Computed values

[r²SCAN+rVV10] normal-density amorphous SiO2 generated by bond switching, one Ar atom, at the top of the barrier for crossing a ring of 12 Si and 12 O at one periodic cell's bottleneck, centred 2.53 Å from the nearest atom of the undisturbed structure, closest gas–glass contact Ar–O 2.74 Å (remark: the glass is a bond-switching model): harmonic wavenumber of the guest with the glass held still (highest mode) = 200 cm-1, harmonic wavenumber of the guest with the glass held still (2nd highest mode) = 110 cm-1